At the r²SCAN level, (111)-twinned MnP-type NiSi with Ni replaced by S at the twin boundary (0.88 at/nm² of solute) shows a shortest sulfur-nickel distance of 2.23 angstrom, a shortest sulfur-silicon distance of 2.26 angstrom and an additional expansion perpendicular to the boundary plane vs. the clean boundary of 0.09 angstrom.